Al3GaTeSe2S (Pm)
functional: PET-MAD-S 1.6+D3(BJ) (machine-learned potential)
formation energy: -0.74 eV/atom

SnSi6C (Pm)
functional: PBEsol
formation energy: 0.22 eV/atom

Hg2SSe (I-42d)
functional: LDA
remark: doubtful: it includes the strain energy of another functional's geometry
formation energy: -0.25 eV/atom

Mo4 Ta2 W3 (No. 164)
functional: MACE-MPA-0 (machine-learned potential)
formation energy: -0.12 eV/atom

Au1 Ni2 Sn1 (No. 139)
functional: MS-B86bl
remark: doubtful: it includes the strain energy of another functional's geometry
formation energy: -0.14 eV/atom

Au1 Ge1 S2 Se1 (No. 12)
functional: rVV10
formation energy: -0.18 eV/atom

Hf1 N2 O1 Zr1 (No. 107)
functional: r²SCAN
formation energy: -2.39 eV/atom

Cd3 S1 Se2 (No. 156)
functional: r2SCAN+D3(BJ)-ATM
formation energy: -0.77 eV/atom